Calculated properties

According to TASK, a Ga dangling bond (backed by three N) with added NH2 near the interface of Al2O3 on Al0.25Ga0.75N(0001) (depth 0.8 Å in the Al0.25Ga0.75N, Ga-polar (0001) face against Al2O3, interface 1) (remark: one site in one model; one charge is only metastable; the glass itself may hold the carrier; a lower structure may be missing; the passivant also bonds to other atoms; its depth differs with its charge; the same calculation in HSE06 missed its lab check) has a trap energy ET − EV for the +2/+1 transition, with respect to the Al0.25Ga0.75N valence band of -0.22 eV and a trap energy ET − EV for the +2/0 transition, with respect to the Al0.25Ga0.75N valence band of -0.09 eV.